Simulation summary

monoclinic C5H7Cl3O in P21/c | r2SCAN+rVV10 | closest C–H contact distance 1.09 Å | closest C–O contact distance 1.21 Å | closest C–Cl contact distance 1.77 Å
rhombohedral AlZn8Ca3 in R3m | DFT-r2SCAN | distance between nearest zinc atoms 2.65 Å | closest Zn–Al contact distance 2.98 Å | closest Ca–Zn contact distance 3.08 Å
Mg2Ag3Au2 in C2/m | DFT-r2SCAN | closest Mg–Au contact distance 2.79 Å | distance between nearest silver atoms 2.80 Å | closest Mg–Ag contact distance 2.83 Å
hexagonal PtZn3Nd4Ba4O15 in P63mc | DFT-r2SCAN | closest Zn–O contact distance 1.92 Å | closest Pt–O contact distance 2.01 Å | closest Nd–O contact distance 2.33 Å | closest Ba–O contact distance 2.73 Å
rhombohedral IrNi3Ti4 in R-3m | DFT-r2SCAN | closest Ti–Ni contact distance 2.51 Å | closest Ti–Ir contact distance 2.65 Å
Zr3Cu4Sn4 in I-42m | DFT-r2SCAN | closest Cu–Sn contact distance 2.62 Å | closest Zr–Cu contact distance 2.64 Å
Ti2Ta8Ru in C2/m | DFT-r2SCAN | closest Ta–Ru contact distance 2.75 Å | closest Ti–Ta contact distance 2.79 Å
orthorhombic AlZnV6 in Amm2 | DFT-r2SCAN | distance between nearest vanadium atoms 2.57 Å | closest V–Al contact distance 2.61 Å | closest V–Zn contact distance 2.62 Å
orthorhombic AgSc3 in Imma | DFT-r2SCAN | closest Sc–Ag contact distance 2.65 Å
orthorhombic GaAuPt in Imm2 | DFT-r2SCAN | closest Pt–Ga contact distance 2.47 Å | closest Au–Ga contact distance 2.52 Å
Co2ZnSi in P4/mmm | DFT-r2SCAN | closest Co–Si contact distance 2.33 Å | closest Co–Zn contact distance 2.52 Å
monoclinic PuBa2KO6 in P21/c | DFT-r2SCAN | closest Pu–O contact distance 1.99 Å | closest K–O contact distance 2.61 Å | closest Ba–O contact distance 2.65 Å